Within HSE06 hybrid DFT, the yttrium-zirconium pair (Y_Hf–Zr_Hf) in monoclinic hafnium oxide (charge +1, spin 1, about C1 symmetry, nucleus: O with 3 Hf at 2.06 to 2.16 Å, 2.6 Å from the atom with the most spin) is found to have a smallest-magnitude principal value of the ¹⁷O hyperfine tensor of -0.25 MHz, a ¹⁷O principal hyperfine coupling constant (middle by magnitude) of -0.31 MHz, an oxygen-17 hyperfine interaction tensor eigenvalue farthest from zero of -23.6 MHz and a core-polarization contribution to the ¹⁷O isotropic hyperfine coupling constant of 6.55 MHz.
The gallium-vacancy pair (Ga_Al–V_O) in theta-alumina (charge +1, spin 1/2, on the Al site with 4 O at a mean 1.77 Å and the O site with 3 Al at a mean 1.83 Å, about Cs symmetry, nucleus: O with 1 Ga at 1.87 Å and 3 Al at 1.92 to 1.97 Å, 1.87 Å from the atom with the most spin) was studied in HSE06 hybrid DFT (remark: this charge is never the stable one), where its smallest-magnitude principal value of the ¹⁷O hyperfine tensor equals -14.5 MHz, its ¹⁷O principal hyperfine coupling constant (middle by magnitude) equals -14.6 MHz, its oxygen-17 hyperfine interaction tensor eigenvalue farthest from zero equals -32.9 MHz and its core-polarization contribution to the ¹⁷O isotropic hyperfine coupling constant equals 4.54 MHz.
Within HSE06 hybrid DFT, the beryllium-oxygen pair (Be_Si–O_i) in 4H-silicon carbide [P6_3mc, No. 186] (4H polytype, charge -1, spin 1/2, on the quasi-cubic site of Si, about Cs symmetry, nucleus: O with 1 C at 1.36 Å, 1 Si at 1.67 Å and 1 Be at 1.78 Å, part of the defect, 1.36 Å from the atom with the most spin) is found to have a smallest-magnitude principal value of the ¹⁷O hyperfine tensor of 2.01 MHz, a ¹⁷O principal hyperfine coupling constant (middle by magnitude) of 3.86 MHz, an oxygen-17 hyperfine interaction tensor eigenvalue farthest from zero of -46.8 MHz and a core-polarization contribution to the ¹⁷O isotropic hyperfine coupling constant of 11.7 MHz.
Cu on Hf's site in HfSiO4 [I41/amd] (charge 0, spin 3/2, about Cs symmetry, nucleus: O with 1 Si at 1.62 Å, 1 Cu at 2.18 Å and 1 Hf at 2.21 Å, 2.18 Å from the atom with the most spin, mean of 2 alike) was studied in HSE06 hybrid DFT (remark: a lower, rearranged state exists; the ground state is unsure), where its smallest-magnitude principal value of the ¹⁷O hyperfine tensor equals -12.6 MHz, its ¹⁷O principal hyperfine coupling constant (middle by magnitude) equals -13.6 MHz, its oxygen-17 hyperfine interaction tensor eigenvalue farthest from zero equals -24.2 MHz and its core-polarization contribution to the ¹⁷O isotropic hyperfine coupling constant equals 3.12 MHz.
A sulfur substitutional on oxygen (S_O) in rutile tin dioxide [P4_2/mnm, No. 136] (charge +1, spin 1/2, about C2v symmetry, nucleus: O with 3 Sn at 2.06 to 2.08 Å, 2.98 Å from the atom with the most spin, mean of 4 alike) was studied in HSE06 hybrid DFT (remark: this charge is never the stable one), where its smallest-magnitude principal value of the ¹⁷O hyperfine tensor equals -0.55 MHz, its ¹⁷O principal hyperfine coupling constant (middle by magnitude) equals -0.84 MHz, its oxygen-17 hyperfine interaction tensor eigenvalue farthest from zero equals -16.6 MHz and its core-polarization contribution to the ¹⁷O isotropic hyperfine coupling constant equals 4.15 MHz.
Within HSE06 hybrid DFT, Rh on Ti's site in tetragonal SrTiO3 [I4/mcm] (charge +1, spin 1, about C1 symmetry, nucleus: O with 1 Ti at 1.92 Å, 1 Rh at 1.99 Å and 2 Sr at 2.71 Å, 1.99 Å from the atom with the most spin) (remark: some of the distortion may be the host's own) is found to have a smallest-magnitude principal value of the ¹⁷O hyperfine tensor of 1.89 MHz, a ¹⁷O principal hyperfine coupling constant (middle by magnitude) of 2.88 MHz, an oxygen-17 hyperfine interaction tensor eigenvalue farthest from zero of -5.08 MHz and a core-polarization contribution to the ¹⁷O isotropic hyperfine coupling constant of 1.04 MHz.
Hf on Ga's site next to a vacancy of Ga in beta-Ga2O3 [C2/m] (charge -1, spin 1/2, on the Ga site with 4 O at a mean 1.84 Å and the Ga site with 4 O at a mean 1.84 Å, about Cs symmetry, nucleus: O with 3 Ga at 1.86 to 2.04 Å, 2.73 Å from the atom with the most spin, mean of 2 alike) was studied in HSE06 hybrid DFT (remark: this charge is never the stable one), where its smallest-magnitude principal value of the ¹⁷O hyperfine tensor equals 1.69 MHz, its ¹⁷O principal hyperfine coupling constant (middle by magnitude) equals 1.81 MHz, its oxygen-17 hyperfine interaction tensor eigenvalue farthest from zero equals -13.6 MHz and its core-polarization contribution to the ¹⁷O isotropic hyperfine coupling constant equals 4.02 MHz.
The aluminum-tungsten pair (Al_Hf–W_Hf) in HfZrO4 (HZO) [Pc, No. 7] (polar orthorhombic phase, Hf and Zr in alternate (001) planes, charge 0, spin 1/2, about C1 symmetry, nucleus: O with 1 W at 2.04 Å, 2 Zr at 2.15 to 2.34 Å and 1 Hf at 2.31 Å, 2.04 Å from the atom with the most spin) was studied in HSE06 hybrid DFT, where its smallest-magnitude principal value of the ¹⁷O hyperfine tensor equals 4.90 MHz, its ¹⁷O principal hyperfine coupling constant (middle by magnitude) equals 6.12 MHz, its oxygen-17 hyperfine interaction tensor eigenvalue farthest from zero equals -10.1 MHz and its core-polarization contribution to the ¹⁷O isotropic hyperfine coupling constant equals 2.36 MHz.
The nitrogen-vacancy pair (N_O–V_La) in A-lanthanum oxide (charge -3, spin 1/2, on the O site with 6 La at a mean 2.73 Å, about C1 symmetry, nucleus: O with 4 La at 2.36 to 2.40 Å, 3.0 Å from the atom with the most spin) was studied in HSE06 hybrid DFT, where its smallest-magnitude principal value of the ¹⁷O hyperfine tensor equals 0.56 MHz, its ¹⁷O principal hyperfine coupling constant (middle by magnitude) equals 0.91 MHz, its oxygen-17 hyperfine interaction tensor eigenvalue farthest from zero equals -1.92 MHz and its core-polarization contribution to the ¹⁷O isotropic hyperfine coupling constant equals 0.45 MHz.
Within HSE06 hybrid DFT, the sulfur-fluorine pair (S_O–F_i) in α-quartz silica [P3_221, No. 154] (charge 0, spin 1/2, about C1 symmetry, nucleus: O with 2 Si at 1.61 to 1.62 Å, 3.19 Å from the atom with the most spin) is found to have a smallest-magnitude principal value of the ¹⁷O hyperfine tensor of -4.40 MHz, a ¹⁷O principal hyperfine coupling constant (middle by magnitude) of -4.43 MHz, an oxygen-17 hyperfine interaction tensor eigenvalue farthest from zero of -9.03 MHz and a core-polarization contribution to the ¹⁷O isotropic hyperfine coupling constant of 0.96 MHz.
Within HSE06 hybrid DFT, the nitrogen-phosphorus pair (N_O–P_Si) in ZrSiO4 (zirconium silicate) [I4_1/amd, No. 141] (charge +1, spin 1/2, about Cs symmetry, nucleus: O with 1 P at 1.54 Å and 2 Zr at 2.20 to 2.42 Å, 2.43 Å from the atom with the most spin) is found to have a smallest-magnitude principal value of the ¹⁷O hyperfine tensor of 3.46 MHz, a ¹⁷O principal hyperfine coupling constant (middle by magnitude) of 4.01 MHz, an oxygen-17 hyperfine interaction tensor eigenvalue farthest from zero of -6.96 MHz and a core-polarization contribution to the ¹⁷O isotropic hyperfine coupling constant of 2.88 MHz.
A platinum substitutional on magnesium (Pt_Mg) in MgO (magnesium oxide) (charge -1, spin 1/2, about D4h symmetry, nucleus: O with 5 Mg at 1.89 to 2.08 Å, 2.45 Å from the atom with the most spin, mean of 2 alike) was studied in HSE06 hybrid DFT, where its smallest-magnitude principal value of the ¹⁷O hyperfine tensor equals 14.9 MHz, its ¹⁷O principal hyperfine coupling constant (middle by magnitude) equals 14.9 MHz, its oxygen-17 hyperfine interaction tensor eigenvalue farthest from zero equals 18.9 MHz and its core-polarization contribution to the ¹⁷O isotropic hyperfine coupling constant equals -1.60 MHz.
Within HSE06 hybrid DFT, Rh on Zr's site in monoclinic ZrO2 [P21/c] (charge -2, spin 1/2, about C1 symmetry, nucleus: O with 3 Zr at 2.08 to 2.16 Å, 2.56 Å from the atom with the most spin) (remark: this charge is never the stable one) is found to have a smallest-magnitude principal value of the ¹⁷O hyperfine tensor of -31.5 MHz, a ¹⁷O principal hyperfine coupling constant (middle by magnitude) of -31.5 MHz, an oxygen-17 hyperfine interaction tensor eigenvalue farthest from zero of -44.8 MHz and a core-polarization contribution to the ¹⁷O isotropic hyperfine coupling constant of 2.90 MHz.